DFT results

A thin film exposing the (101) face of TaAu (~12 Å thick ({111} of the parent cubic lattice), outermost Ta replaced by V) was studied in DFT-r2SCAN (remark: doubtful), where its work function equals 4.38 eV. Within PET-MAD-S 1.6 (machine-learned potential), a (112̄0) slab of cesium hexafluorobromate(V) (No. 166) (8.6 Å thick film) is found to have a surface formation energy of 0.14 J/m². Within vdW-DF2, Al_{Pt} in PtTe (No. 166) (substituted fraction x = 1/14) is found to have an electronic DOS in a window of about ±0.4 eV centered on the Fermi energy of 0.494 states/eV per atom. Within DFT-r2SCAN, LiAgMn₂TiSe₆ (No. 149) is found to have a D_calc of 5.448 g/cm^3, an avg. NN distance r_NN of 2.605 Å, a unit cell dimension a of 6.411 Å, a c-axis length of 6.392 Å, an Ag–neighbour distance averaged over the 6 closest atoms of 2.814 Å and a Li–neighbour distance averaged over the 6 closest atoms of 2.718 Å. Within DFT (LDA), CaZnAsCl (No. 166) is found to have an elastic stiffness constant C13 of 29.74 GPa, an elastic stiffness constant C33 of 44.72 GPa, an elastic stiffness constant C44 of 24.78 GPa and a ν_H of 0.261. Within DFT-r2SCAN, the (11-20) surface of La2Cu2GeSn (P-6m2) (6.6 Å film) is found to have an avg. NN distance r_NN of 2.675 Å, a film thickness measured between the outermost atomic centers of 4.926 Å and a smallest interatomic separation of 2.426 Å. Within DFT-r2SCAN, Nb₂WMo₄ (No. 42) is found to have a mean atomic volume of 16.3 Å3/atom. La₈Zn (No. 139) was studied in EV93, where its calculated bandgap energy equals 0.00 eV.